Computed values

formula  space group  case  method  non-dissociative H2O adsorption energy with the r2SCAN functional [eV]
GdIn  P4/mmm  (110) surface  r²SCAN  -0.87